Within rev-vdW-DF2, the band of the O-H stretch of OH bonded to Ru and Si (one mode per cell) at the reacting site before the step O-Ru(C5H5)* + H2O + H2O → O-Ru(OH)* + CpH + H2O (earlier: RuCp2 binds at O-H and loses Cp as CpH) on α-cristobalite SiO2(101) with 4.9 single silanols per nm² (1.6 nm² cell) (remark: not checked against measurements) is found to have an IR intensity per cell with the field normal to the surface of 6.4 km/mol.